orthorhombic VTi2ZrSi4 (#47)
functional: PBE
D(E) averaged from about 0.2 eV below to about 0.2 eV above E_F: 0.598 states/eV per atom

hexagonal NbBiSe4 (#187)
functional: LDA
D(E) averaged from about 0.2 eV below to about 0.2 eV above E_F: 0.880 states/eV per atom

hexagonal Cu4Hf3Ge2 (#189), +2.4% uniaxial strain parallel to [11-20]
functional: r2SCAN
D(E) averaged from about 0.2 eV below to about 0.2 eV above E_F: 0.334 states/eV per atom
strain energy per atom: 4.618 meV atom⁻¹
uniaxial stress (tension positive): 3.829 GPa

La2In (P63/mmc), +1% biaxial strain in the (0001) plane
functional: PBE
D(E) averaged from about 0.2 eV below to about 0.2 eV above E_F: 1.632 states/eV per atom

orthorhombic ZnTa2Ge (#47)
functional: RPBE
D(E) averaged from about 0.2 eV below to about 0.2 eV above E_F: 0.477 states/eV per atom
average electron speed at the Fermi level: 5.135 10⁵ m/s

cubic TlAuLi2 (#216)
functional: PBE
D(E) averaged from about 0.2 eV below to about 0.2 eV above E_F: 0.310 states/eV per atom
average electron speed at the Fermi level: 10.22 10⁵ m/s

layered LiNiO2 (R-3m), +3.6% biaxial strain in the (0001) plane
functional: PBEsol
D(E) averaged from about 0.2 eV below to about 0.2 eV above E_F: 0.568 states/eV per atom
average electron speed at the Fermi level: 1.542 10⁵ m/s
spin polarization near E_F: 99.67 %
max. atomic spin moment m_s: 0.733 μ_B
strain energy per atom: 20.86 meV atom⁻¹
average in-plane stress (σ_xx + σ_yy)/2 (tensile > 0): 11.17 GPa

Ti2CN (Pmmn), -0.8% uniaxial strain along [010]
functional: SCAN
D(E) averaged from about 0.2 eV below to about 0.2 eV above E_F: 0.268 states/eV per atom